DFT results

the gas-phase reaction SiH3(NHEt) → SiH2 + EtNH2 by CCSD(T)//PBE0-D3(BJ) (remark: not checked against measurements) -> ΔH(298 K) of reaction 272.5 kJ/mol
reaction Rh(cod)(Cp)* → Rh(cod)* + (Cp)* on Rh(111) precovered with 5.1 H per nm², 1.57 nm² cell, cod: 1,5-cyclooctadiene by rev-vdW-DF2 (remark: this method missed its lab check on clean surfaces' barriers; the path may rise further; any barrier to entering the layer is left out; only an estimate, as no saddle converged) -> transition-state level on the energy profile, with the gas-phase reactant as zero -0.92 eV
single Mo adatom on the Mo_0.75Zn_0.25 surface alloy on Mo(110) (alloyed in the top layer only) by r2SCAN+rVV10 (remark: the added element's arrangement is assumed) -> place-exchange energy with a surface atom -1.244 eV
oxygen vacancy (V_O) in amorphous gallium zinc oxide with Ga:Zn = 5:1, mean over sites by DFT-HSE06 (remark: a learned potential made the glass; not checked against measurements; the RPA puts such levels lower in energy) -> Ec − ε(+2/0) 0.51 eV, energy separation EC − ET for the +2/0 transition, each charge state having made any downhill hop 0.43 eV, +2/0 transition level below the conduction band, with both charges kept at one site 0.68 eV
amorphous SiO2 surface bearing 4.1 OH groups per nm², reaction O-H* + HfCl4 → O-HfCl3* + HCl at a full inhibitor layer of pivalic acid (bound by tBuCOOH + OH* → C5H9O2* + H2O; 2.8 per nm²), less one molecule per cell,, 1.45 nm² cell, gas at 10 Pa by transition-state theory on HSE06-D3(BJ)//r2SCAN+rVV10 (remark: not checked against measurements; one patch of a glass that a learned potential made; the slab has a lower form; with estimated vibrations) -> common logarithm of the net per-site reaction rate in s⁻¹ at 150 °C, competition from other reactions ignored 4.1, common logarithm of the net per-site reaction rate in s⁻¹ at 250 °C, competition from other reactions ignored 4.1, common logarithm of the net per-site reaction rate in s⁻¹ at 350 °C, competition from other reactions ignored 4.0
the gas-phase reaction InCl2(NC4H8) → InCl2 + NC4H8, NC4H8: pyrrolidino by ωB97M-V//PBE0-D3(BJ) (remark: not checked against measurements) -> bond dissociation enthalpy at 298 K 224.6 kJ/mol, ΔGr at 298 K and 1 bar 172 kJ/mol, ΔGr at 500 K and 1 bar 133 kJ/mol, ΔGr at 700 K and 1 bar 93 kJ/mol
Si0.5Ge0.5(100)(2×1) at 1 ML H coverage (one H on each dimer atom), SiH2Cl2 adsorbed, 1.22 nm² cell, gas at 10 Pa by transition-state theory on ωB97M-V//r2SCAN+rVV10 (remark: not checked against measurements; one random arrangement of the alloy) -> log10 of the fractional coverage of physisorbed or chemisorbed intact molecules in equilibrium with the gas at 250 °C, not counting reactions -8.7
c-Si, substitutional Mn dopant (Mn_Si), in its lowest form at each charge by DFT-HSE06 -> (+1/0) charge transition level above the VBM at -1.5% hydrostatic volume change 0.277 eV, (+1/0) charge transition level above the VBM at +1.5% hydrostatic volume change 0.290 eV, Ev-referenced +1/0 charge-state transition energy at +2% biaxial strain in the (001) plane, most favourable orientation 0.056 eV, (+1/0) charge transition level above the VBM at -1% strain under uniaxial stress along [110], most favorable defect orientation 0.165 eV
amorphous InGaZnO4 with a low mass density of 5.53 g cm⁻³, Zn atom (bonded to 4 O; to 5 O without the defect; 2.13 Å from the defect) at an O vacancy (charge +2; the missing O was bonded to 1 In, 1 Ga and 1 Zn; nearest metals Ga at 2.0 Å, Zn at 2.1 Å, In at 2.3 Å, Ga at 2.6 Å and Ga at 3.3 Å) by HSE06 on r2SCAN geometries (remark: such values missed their lab check; a learned potential made the glass; includes a lasting rearrangement of the glass) -> ⁶⁷Zn quadrupolar coupling constant C_Q 18.2 MHz
water-solvated [Ti(C6H4NO2)(OH)3(H2O)] complex, distorted octahedral, singlet, ligand bound by 1 carboxyl O and 1 ring N; ligand, in any protonation state: picolinate by ωB97M-V/SMD//B3LYP-D4 with no outer waters -> ε_HOMO -10.057 eV, lowest unoccupied molecular orbital (LUMO) energy (state may be diffuse) -0.038 eV, implicit solvation energy -129.6 kJ/mol, total dipole μ_tot 13.46 D
decomposition of surface-bound CH3CH2O to surface-bound CH3CHO and hydrogen adatom on Co(0001) by r2SCAN+rVV10//rev-vdW-DF2 (remark: not checked against measurements) -> ΔE_rxn (species adsorbed separately) 0.35 eV
atomic I adsorbed on Al-terminated θ-CuAl2(001) precovered with 10.9 Al per nm², 1.46 nm² cell by rev-vdW-DF2 (remark: this method missed its lab check on clean surfaces) -> adsorption energy ΔE_ads (exothermic negative) -2.98 eV, adsorption energy relative to that on the clean surface (positive = destabilized) -0.14 eV
CCCCC(ads) → CCC(ads) + C2(ads) on mixed-terminated (Al/Co) CoAl(110) by optB88-vdW//rev-vdW-DF2 (remark: not checked against measurements; the program warned about an electronic state) -> ΔE_rxn (species adsorbed separately) 0.07 eV
Ta_Al at the Σ5 (210)[001] STGB in L1₂ Al3Sc, substituting for Al 2.9 Å from the boundary plane, one solute atom per 1.12 nm² by DFT-r2SCAN (remark: not checked against measurements) -> segregation energy from substitutional solution in the Al3Sc bulk (negative when the solute is bound) -0.58 eV
4H-SiC, Co atom occupying a Si lattice site (Co_Si), on the hexagonal site of Si, net spin 3 μB at charge 0 and 4 μB at charge -1, in a metastable form at charge 0 by DD-r2SCAN (remark: the spin is unsure; such barriers missed their lab check, and real ones can be far lower) -> nonradiative hole capture barrier in the Marcus approximation, charge state -1 before capture 0.42 eV
Al3Zr (I4/mmm), (001) slab, outer planes as cut: Al2/Al/Zr/Al2 at depths of 0.0/2.2/2.3/4.3 Å, axes: 4.0 × 4.0 × 17.3 Å by r2SCAN+rVV10//rev-vdW-DF2 (remark: not checked against measurements) -> workfunction 4.3 eV [observed: Al3Zr (phase not stated): work function = 3.31 eV (1400 K, approximate)]